Calculated properties

LAK gives V_O defect in a stack of a-HfO2 sandwiched between TiN(001) electrodes, with added O at an areal density of 5.2 nm⁻² (4.2 Å from the electrode's outer plane at interface 1, in the amorphous HfO2, at a site bonded to 4 Hf, 8.6×10¹³ per cm²) (remark: one site in one model; includes a wider rearrangement of the stack; only its sign was checked against measurements) a change in electron barrier height, ΔΦ_B,n (positive = higher EWF) of -0.46 eV.